Computed values

[r2SCAN ΔSCF on r2SCAN+rVV10 geometries] clean Ir(111) surface, Ti atom (in Cl2Ti; bonded to 2 Cl, and to 4 Ir of the surface) of the adsorbed product of the step TiCl3* → TiCl2* + Cl* (earlier: TiCl4 dissociates at its bond to Cl), areal coverage of 0.98 per square nanometer (remark: its lab check passed, but had no case like this; its calibration, in a metal, may not carry over; the product may have lower forms; less sure for a transition metal in a compound): Ti 2p3/2 core-electron binding energy (CEBE) from EF on a scale anchored to one measured line = 454.76 eV
[transition-state theory on rev-vdW-DF2//r2SCAN+rVV10] amorphous Al2O3 with 7.2 OH/nm², reaction O-H* + MoCl5 → O-MoCl4* + HCl at a full inhibitor layer of CF3C2H4SH (bound by CF3C2H4SH + OH* → C3H4SF3* + H2O; 2.7 per nm²), 1.11 nm² surface unit cell, gas-phase pressure of 10 Pa (remark: not checked against measurements; an unconfirmed saddle; one patch of a glass that a learned potential made; other bonds change too; the slab has a lower form; with estimated vibrations): lg(r_net / s⁻¹) per site, competing pathways excluded, T = 250 °C = -5.6, lg(r_net / s⁻¹) per site, competing pathways excluded, T = 400 °C = -4.7, lg(r_net / s⁻¹) per site, competing pathways excluded, T = 550 °C = -4.3
[transition-state theory on r2SCAN+rVV10] clean W(110) surface, reaction Mo(NtBu)2(NMe2)2 → Mo(NtBu)2(NMe2)* + NMe2* (Mo(NtBu)2(NMe2)2 = bis(tert-butylimido)bis(dimethylamido)molybdenum) at a full inhibitor layer of trimethoxy(propyl)silane (bound by Si(nPr)(OMe)3 → SiC5H13O2* + CH2O* + ½ H2; 2.0 per nm²), 1.48 nm² surface unit cell, gas-phase pressure of 10 Pa (remark: not checked against measurements; the inhibitors move aside, over an unknown barrier; with estimated vibrations): Arrhenius activation energy of the surface reaction starting from the adsorbed state at 250 °C = 3.33 eV, log10 of the frequency factor for reaction of the adsorbed molecule in s⁻¹ at 250 °C = 9.3, log10 of the first-order rate constant for reaction of the adsorbed species, in s⁻¹, at 250 °C = -22.8, log10 of the reaction probability at 250 °C = -35.0
[r2SCAN+rVV10//rev-vdW-DF2] CH2OH/PtSi(011), Si-terminated, axes b < a < c (remark: the same calculation in rev-vdW-DF2 missed its lab check): E_f [CH4(g)/H2O(g)/H2(g) reference] = 0.47 eV
[HSE06 (partly with r2SCAN force constants) + T-matrix and Boltzmann transport] 3C-SiC (space group F-43m), Pt on C's site, charge +1, 1 unpaired electron, no free-carrier scattering, 1e20 defects/cm³ (remark: the same calculation in r2SCAN missed its lab check on dopants that give free carriers; the defect's scattering is probably a little low; leaves out scattering by the defect's spin or reorientation; from a small supercell, whose images affect the defect strongly): phonon heat conductivity at a temperature of 200 K = 179 W/mK, phonon heat conductivity at a temperature of 400 K = 136 W/mK, phonon heat conductivity at a temperature of 600 K = 107 W/mK
[ωB97M-V/SMD//B3LYP-D4] aqueous cleavage of the As-O bond of As(OH)2-OAs(OH)2 (a cluster model of the native oxide of a III-V compound of As) by water, alternative direct route with no adduct rather than the lowest route found, in neat water with 3 additional explicit waters (remark: this method missed its lab check): maximum Gibbs energy rise from the reactants or any minimum to a later transition state at 25 °C = 87.1 kJ mol⁻¹
[HSE06 ΔSCF on r2SCAN+rVV10 geometries] bare (001) surface of monoclinic HfO2, surface Hf atom (bonded to 5 O, and to 2 Cl of the adsorbate; 0.7 Å below the adsorbate-free surface's top heavy atom) beside reacted TiCl4 (split into Cl3Ti (on Hf and O) and Cl (on Hf)), areal coverage of 0.95 per square nanometer (remark: its lab check passed, but had no case like this; the surface is metastable, as it has a lower form; other products may be lower; less sure for a transition metal in a compound): ΔEB(Hf 4f7/2) relative to the substrate line = 0.09 eV
[HSE] Al0.25Ga0.75N(0001)–Al2O3 interface structure, Al atom (bonded to 4 N at 1.89 to 1.91 Å; 6.0 Å into the Al0.25Ga0.75N from the interface at the Ga face (0001) of Al0.25Ga0.75N) in a stack (remark: one small model of the interface; the glass has partly ordered): q_IAO(Al) in the ground state = 1.08 e
[ωB97X-D3(BJ)] gaseous SiCl3(NMe2)⁻, doublet, anion of: trichloro(dimethylamino)silane: q_Hirshfeld(Si) = 0.20 e, minimum Hirshfeld atomic charge q(Cl) = -0.34 e, maximum Hirshfeld partial charge among the Cl atoms = -0.23 e, net Hirshfeld charge on the dimethylamide ligand = -0.28 e, Hirshfeld atomic spin population of silicon = 0.53, lowest Hirshfeld spin population on a single Cl atom = 0.05
[B3LYP-D4/C-PCM] the transition state in the aqueous cleavage of the Ga-N bond of GaCl2(H2O)-NH2 (a cluster model of GaN) by water, 3 further explicit waters, in pure water, hydrolysis; at this point: Ga-N breaks: Ga–N(leaving group) distance = 2.951 Å, imag. freq. (abs. value) = 142 cm⁻¹
[PBEsol ΔSCF on r2SCAN+rVV10 geometries] amorphous SiO2 with 4.1 OH per nm², Cl atom (in Cl3Ta; bonded to Ta; accepting an H bond from O; Cl-Ta 2.33 Å; one of 2 alike) of the adsorbed product of the step O-H* + O-TaCl4* → (O)2TaCl3* + HCl (earlier: TaCl5 binds at O-H and loses Cl as HCl), coverage 0.69 per nm² (remark: not checked against measurements; one small patch, and a learned potential made the glass; the surface is metastable, as it has a lower form; the product may have lower forms): ΔBE(Cl 2p3/2) relative to the site-averaged value for Cl bonded to Ta in gas-phase TaCl5 = -0.50 eV
[r2SCAN ΔSCF on r2SCAN+rVV10 geometries] bare CoSi2(111) slab whose topmost trilayer is Si–Co–Si, surface Co atom (bonded to 7 Si, and to Mg of the adsorbate; 0.6 Å below the adsorbate-free surface's top heavy atom) beside intact adsorbed MgCp2, areal coverage of 0.91 per square nanometer (remark: its lab check passed, but had no case like this; partly dissociated, with a bond stretched by over 18%): ΔEB(Co 2p3/2) relative to the substrate line = -0.01 eV, initial-state contribution to the substrate-referenced cobalt 2p3/2 binding-energy shift = 0.07 eV, final-state contribution to the Co 2p3/2 core-level shift relative to the substrate peak = -0.08 eV
[RPBE + defect scattering theory] molybdenum disilicide (space group I4/mmm, no. 139), Hf replacing Mo (HfMo) (remark: not checked against measurements; only the initial slope, as a whole at.% may add far less; may not be converged with the cell's size): orientationally averaged specific residual resistivity (dilute limit) = 93.4 μΩ cm per at.%
[RPBE//rev-vdW-DF2] the reaction SiHCl* → SiCl* + H* on Si-terminated TiSi(210) (axes b < c < a): activation energy (Ea) relative to the adsorbed reactant state = 0.57 eV
[r2SCAN on r2SCAN+rVV10 geometries] pristine RuAl (110) facet, Si atom (bonded to H and 3 Cl) of intact adsorbed SiHCl3, areal coverage of 1.00 per square nanometer (remark: at best metastable, as a reacted form is lower): net Bader charge of the silicon atom in the ground state = 2.78 e, Bader atomic charge q(Si) in the core-hole final state, hole charge counted = 1.83 e, screening electrons gained by the adsorbate with the core hole (Bader count, which overstates charge transfer) = 0.76
[G0W0@r2SCAN + r2SCAN relaxation energies] zinc-blende Ge0.5Si0.5, As at an interstitial site (As_i) (remark: a lower state may be missing; not converged with the cell's size; not checked against measurements): charge-state transition level (0/+) referenced to the VBM = 0.53 eV, charge-state transition level (-/0) referenced to the VBM = 0.83 eV
[LAK on r2SCAN geometries] crystalline InGaZnO4 (R3m) at a substitutional Si doping level of 1.4×10²¹/cm³ (Ga-site fraction 11.1%), ordered uncharged dopants in a crystal with separate gallium and zinc layers, r2SCAN-optimized lattice of the undoped material, spin-orbit effects ignored (remark: the same calculation in HSE06 missed its lab check): c-axis electron conductivity mass of the pristine host under equivalent rigid-band n-type doping = 0.518 m₀, Drude effective mass transverse to the c axis of the dopant-free host with the same number of electrons in rigid bands = 0.444 m₀
[harmonic transition-state theory on r2SCAN+rVV10//rev-vdW-DF2] Si3H8* dissociation to SiH3SiH2SiH2* + H* on Ni-terminated δ-Ni2Si(100) (cell axes ordered b < a < c) (remark: the same calculation in rev-vdW-DF2 missed its lab check on barriers; an adsorbate has partly split; the barrier may be too low, as DFT didn't follow the whole path; it probably has a faster way to split): decadic logarithm of the forward rate coefficient in s⁻¹ at 200 °C = 13.0, decadic logarithm of the forward rate coefficient in s⁻¹ at 300 °C = 13.1, decadic logarithm of the forward rate coefficient in s⁻¹ at 400 °C = 13.1, log10 of the reverse rate constant in s⁻¹ at 300 °C, per site at unit coverages = 6.7
[r2SCAN+rVV10] a free-standing (111) film of 5 cation layers cut from cubic (Fm-3m) ZrO2, at -3% biaxial strain, bare, held to its symmetry (remark: not checked against measurements): ΔE_bulk of the parent crystal at the same strain vs. the strain-free m-phase (P21/c) = 200.0 meV per cation
[r2SCAN with a full core hole] amorphous oxide with a metal composition of In:Ga:Zn = 4:2:3, O atom (neighbours Zn at 2.00 Å (which has 4 O), Zn at 2.04 Å (4 O), Zn at 2.05 Å (4 O), In at 2.11 Å (4 O)), defect-free quenched configuration #4, spectral broadening 1 eV, measured ZnO peak used as the energy calibration standard (remark: such values missed their lab check; a learned potential made the glass): O K-edge onset energy (σ = 0.25 Mb) = 531.55 eV, center of mass of the O K-edge XAS spectrum between 528 and 548 eV = 538.24 eV, O K-edge XAS peak position (1st of 2 peaks) = 532.8 eV, O K-edge NEXAFS peak energy (2nd peak out of 2) = 537.8 eV
[HSE06 + Boltzmann transport with a constant mean free path] Mg4BaSi3 (space group P4/mmm, no. 123), r2SCAN-optimized geometry (remark: the same calculation in r2SCAN missed its lab check; its Fermi surface is small, so slight doping could change this greatly): Hall carrier density at 295 K from the absolute value of the average Hall coefficient = 0.0593 ×10²² cm⁻³, Hall-effect mobility at 295 K per nm of carrier mean free path = 6.70 cm²/Vs
[harmonic transition-state theory on RPBE//rev-vdW-DF2] reaction Mo((CH3)3CN)2Cl2* + Al* → Mo((CH3)3CN)2Cl* + AlCl* on Mo(110) (remark: the barrier may be far too high, as the path may not begin at the reactant's lowest pose; an earlier saddle may be higher): log10 of the site-normalized forward rate constant in s⁻¹ at unit coverages, 200 °C = 2.3, log10 of the site-normalized forward rate constant in s⁻¹ at unit coverages, 300 °C = 4.1, log10 of the site-normalized forward rate constant in s⁻¹ at unit coverages, 400 °C = 5.4, log10 of the reverse rate constant in s⁻¹ at 300 °C, per site at unit coverages = 1.4
[r²SCAN] amorphous Ga-Zn mixed oxide with a molar Ga-to-Zn ratio of 1:5, Zn atom (neighbours O at 1.89, 1.90 and 2.00 Å; nearest metal Zn at 2.65 Å; 1.94 Å from the defect) at an O vacancy (charge +1; the missing O was bonded to 4 Zn; nearest metals Zn at 1.8 Å, Zn at 1.9 Å, Zn at 2.0 Å, Zn at 2.4 Å and Zn at 3.1 Å) (remark: not checked against measurements; a learned potential made the glass; the isotropic part lacks core polarization; this form is never the stable one in HSE06): A_iso(⁶⁷Zn) = 185 MHz, ⁶⁷Zn hyperfine principal value (smallest in magnitude) = 172 MHz, ⁶⁷Zn hyperfine coupling Ayy (intermediate-magnitude principal value) = 177 MHz, ⁶⁷Zn hyperfine principal value (largest in magnitude) = 207 MHz
[RPBE ΔSCF on r2SCAN+rVV10 geometries] clean NiSi(010) slab (Miller indices referred to the Pnma cell with b shortest), surface Si atom (bonded to 4 Ni and Si, and to Cl of the adsorbate; 0.1 Å above the adsorbate-free surface's top heavy atom) beside intact adsorbed MoOCl4, areal coverage of 0.89 per square nanometer (remark: its lab check passed, but had no case like this; the thin slab distorts; the surface is metastable, as it has a lower form; at best metastable, as a reacted form is lower): Si 2p3/2 core-electron binding energy (CEBE) from EF on a scale anchored to one measured line = 99.90 eV, ΔEB(Si 2p3/2) relative to the substrate line = 0.23 eV